Simulation summary

| compound | space group | system | method | remark | magnetic moment [μB/atom] |
|---|---|---|---|---|---|
| ScMnSn | Pnma, orthorhombic | - | MVS | - | 0.00 |
| MnFe₂Pd₂Ni₇ | Pmm2, orthorhombic | +3% isotropic strain within the (001) plane | DFT (r2SCAN) | - | 1.31 |
| VCo2Ge | Fm-3m | - | PBEsol+SOC | - | 0.69 |
| Nb₃Fe₂Cu | P4/mmm, tetragonal | - | DFT (r2SCAN) | - | 0.43 |
| Fe₄PdAl₅ | P4/mmm, tetragonal | - | DFT-LDA | - | 0.19 |
| HfFePd₆ | P4/mmm, tetragonal | -1.6% isotropic strain within the (001) plane | DFT (PBEsol) | - | 0.54 |
| TaTiVZrS₈ | P2/m, monoclinic | - | SOGGA11 | - | 0.14 |
| FePd4Au | Pmmm | spins up-up-down-down | hybrid DFT (HSE06) | - | 0.00 |
| Ca2CuWO6 | C2/m | - | DFT (PBEsol) | - | 0.10 |
| Co₂Al₃ | I4/mmm, tetragonal | pressurized to 1.5 GPa | DFT-LDA | - | 0.10 |
| GdNiO2 | P4/mmm | - | AM05+U | - | 1.74 |
| H4NiO2Br2 | C2/m | - | DFT (PBEsol) | - | 0.22 |
| MnCo₃Ga₂ | P3̄m1, trigonal | pressurized to 3 GPa | optB88-vdW | - | 0.73 |
| V₄CdO₁₀ | Amm2, orthorhombic | +1.5% [001] uniaxial strain, lateral dimensions fixed | DFT (r2SCAN) | - | 0.13 |
| FePtF₆ | P3̄1c, trigonal | moments aligned ferromagnetically | mBEEF | - | 0.50 |
| CaRuPb₂O₆ | R3̄, rhombohedral | +3% uniaxial strain parallel to [11̄00] | DFT (PBEsol) | - | 0.15 |
| TaFeRh₆ | P4/mmm, tetragonal | - | DFT (r2SCAN) | - | 0.49 |
| CdMnSe₂ | Cm, monoclinic | - | vdW-DF-cx+U | - | 0.00 |
| VIn₂AlO₆ | R3, rhombohedral | - | HSE12s | - | 0.20 |
| CoRh₄Ni₂Cu | P4mm, tetragonal | - | DFT (r2SCAN) | - | 0.94 |
| triiron boride (Fe₃B) | I4̄2m, tetragonal | -3.6% isotropic strain within the (100) plane | MVS | - | 1.72 |
| MgRuO₄ | I4₁/a, tetragonal | - | DFT (r2SCAN) | - | 0.32 |
| NbFe₂Au₈ | C2/m, monoclinic | - | DFT (PBEsol) | - | 0.55 |
| CrMn₂Co | Fm3̄m, cubic | - | WC | doubtful | 1.22 |
| NpPd₂Si₂ | I4/mmm, tetragonal | - | DFT (r2SCAN) | not the ground state | 0.80 |
| V₃Re₂Al | P4/mmm, tetragonal | - | DFT (PBEsol) | - | 0.18 |
| Ni₆ZnIn | P6̄m2, hexagonal | - | v2-sregTM | - | 0.26 |
| BaCaMn₄As₄ | Pm, monoclinic | - | DFT (PBEsol) | not the ground state | 0.95 |
| Hf₂VS₂Se₄ | Cm, monoclinic | -1% isotropic strain within the (001) plane | r²SCAN+D3(BJ) | - | 0.13 |
| Mn₂Ga₃ | P3̄m1, trigonal | - | DFT (PBEsol) | - | 0.65 |
| MnAu2Ag6 | P-1 | -1% uniaxial strain along [100] | hybrid DFT (HSE06) | - | 0.51 |
| ScMnIr4 | F-43m | on the lattice of ScMnNi4 | r²SCAN+rVV10 | - | 0.76 |